Computed values

When a slab model of the orthorhombic Pca21 Hf<sub>0.5</sub>Zr<sub>0.5</sub>O<sub>2</sub> (100) surface (free-standing, 6 cation layers) (spontaneous polarization along c, Hf/Zr/Hf/Zr plane sequence, top and bottom surfaces each with 4 H<sub>2</sub>O added per 26 Å²) is calculated with r2SCAN+rVV10 (remark: not checked against measurements; the bare film is only metastable; some molecules are loosely bound and turn easily; sensitive to the arrangement of H), the change in ionisation energy from the bare film (from the bulk band edge, mean of both faces) is -2.21 eV. We ran HSE06 on r2SCAN+rVV10 geometries on a free-standing (010) film of 6 cation layers cut from polar orthorhombic (Pca21) ZrO2 (polar axis c, with 3 H2O taken up on each face per 27 Å² cell) (remark: not checked against measurements; the bare film is only metastable; some molecules are loosely bound and turn easily; sensitive to the arrangement of H) and found that its change in ionisation energy from the bare film (from the bulk band edge, mean of both faces) is -1.24 eV. We ran HSE06 on r2SCAN+rVV10 geometries on a free-standing (001) film of 3 cation layers cut from polar orthorhombic (Pca21) HfO2 (polar axis c, with 1 × (OH⁻ added on the positive face and H⁺ added on the negative face) per 26 Å² cell) (remark: not checked against measurements; the bare film is only metastable; sensitive to the arrangement of H) and found that its change in ionisation energy from the bare film (from the bulk band edge, mean of both faces) is -0.58 eV.